DFT results

the cadmium zinc aluminum sulfide CdZn₃Al₈S₁₆ in R3m was studied in r2SCAN, where its effective mass of electrons equals 0.46 m_0.

Within r2SCAN, OsSbTe in P2₁/c is found to have a bulk modulus of 132 GPa.

intermetallic Pt₂Zn₁₃ in P1̄ was studied in r2SCAN, where its plasma frequency equals 5.48 eV, its rms Fermi velocity ⟨v_F²⟩^(1/2) equals 8.73 ×10⁵ m/s, its product of resistivity and mean free path equals 15.4 ×10⁻¹⁶ Ω m², its ω_p,min equals 5.01 eV, its maximum plasma energy ħω_p equals 5.94 eV and its figure of merit ρλ along the optimal transport axis equals 13.6 ×10⁻¹⁶ Ω m².

Within r2SCAN, Bi14MoO24 in I4/m is found to have an average volume per atom of 16 Å3/atom.

Within HSE06, K2Na2NbW3O12 in Pmm2 is found to have a largest magnitude of the magnetisation integrated over one W-centred atomic sphere of 0.12 μ_B.

Within r2SCAN, the 193Ir Mössbauer effect in intermetallic Ta₂IrPd₆ in C2/m is found to have an Ir isomer shift relative to Ir metal of 0.79 mm/s.

the magnesium iridium boride Mg₈Ir₄B in Fd3̄m was studied in r2SCAN, where its interband contribution to ε_2 at 0.5 eV equals 60, its interband contribution to ε_2 at 0.75 eV equals 43, its interband contribution to ε_2 at 1 eV equals 33, its interband contribution to ε_2 at 1.25 eV equals 24, its interband contribution to ε_2 at 1.5 eV equals 21 and its interband contribution to ε_2 at 2 eV equals 24.

Within r2SCAN, CoNi in I41/amd is found to have a cobalt electric field gradient (V_zz) of 1.71 ×10²¹ V/m², an asymmetry parameter η of the Co EFG tensor of 0.00, a magnitude of the Co quadrupole coupling constant of 17.3 MHz, a highest pure quadrupole resonance frequency of cobalt of 3.72 MHz, a nickel electric field gradient (V_zz) of 0.45 ×10²¹ V/m² and an asymmetry parameter η of the Ni EFG tensor of 0.00.